At the DFT (r2SCAN) level, monoclinic lanthanum oxyorthosilicate shows a r2SCAN phonon thermal conductivity in the a direction at 300 K from Boltzmann transport theory of 3.03 W m-1 K-1, a κ$_{lat}$,b (300 K, BTE, r2SCAN) of 2.63 W m-1 K-1, a c-axis lattice thermal conductivity at 300 K from the Boltzmann transport equation with r2SCAN of 3.47 W m-1 K-1, a phonon mean-free-path at a normalised accumulated thermal conductivity of 0.5 at 300 K (Peierls–Boltzmann equation, r²SCAN) of 32.7 nm, a κ$_L$ (avg., isotopically pure, 300 K, r2SCAN-BTE) of 3.10 W m-1 K-1 and a four-phonon contribution to the total scattering rate of heat-carrying phonons at 300 K (BTE, r2SCAN) of 4.9 %.
According to HSE06, on the structure from r2SCAN+U, of the electrons alone, at long wavelengths, ScV2O6 in Cm has a refractive index from the HSE06 hybrid functional of 2.025 and a birefringence at the HSE06 level of 0.112.
At the DFT (r2SCAN) level, monoclinic C$_5$HfTi$_5$ in C2/m shows an average volume per atom of 12 Å³ per atom.
At the Boltzmann equation in r2SCAN+U level, orthorhombic InMoO$_4$ in Cmmm (remark: without scattering by spins) shows a κ$_L$,max/κ$_L$,min at 300 K from the r²SCAN+U phonon BTE of 2.87, a minimum over directions of the lattice thermal conductivity κ$_l$ at 300 K from Boltzmann transport using r2SCAN with a Hubbard U correction of 9.74 W m-1 K-1 and an average lattice thermal conductivity at 300 K from the Boltzmann transport equation with r2SCAN+U of 17.31 W m-1 K-1.